Computed values

1. Mg2CdZn2O5 [C2, no. 5], point defect V(Zn)^×, 30-atom host supercell, chemical potentials taken from the elemental phases: hybrid DFT (HSE06) (remark: doubtful: it includes the strain energy of another functional's geometry) formation enthalpy 7.34 eV
2. TaW2Mo [Imm2, no. 44]: DFT (r2SCAN) electronic DOS in a window of about ±0.2 eV centered on the Fermi energy 0.357 states/eV per atom, ⟨vF⟩ 8.066 10⁵ m/s
3. Zr2Sn3S7Se3 [P1, no. 1], point defect Sb(Zr) (next to 6 S), on 1 of 4 sublattice sites: HSE06+D3(BJ) calculated widest band gap in the vicinity of the Fermi level 0.325 eV, calculated energy separation between the highest filled and lowest empty states 0.000 eV
4. CdHgZn2Se4 [Pmm2, no. 25]: DFT (r2SCAN) calculated widest band gap in the vicinity of the Fermi level 0.793 eV, calculated energy separation between the highest filled and lowest empty states 0.793 eV
5. Mg3Y2Au4 [P-3m1, no. 164], (10-10) surface, 8.2-Å-thick slab: MS0 (remark: doubtful: it includes the strain energy of another functional's geometry) E_surf 1.10 J/m^2
6. FrAlPo2 [C2/c], (001) surface, 12.3 Å film: DFT (PBEsol) calculated min. direct gap 1.518 eV
7. Hf2ZrNbS8 [Pm, no. 6], isolated sheet, 1 monolayer: HSE06+D3(BJ) WF 5.48 eV
8. Cs2TlAs [P2_1/m, no. 11], (0 1 0) surface, 9.9-Å-thick slab: WC electron affinity (EA) 1.69 eV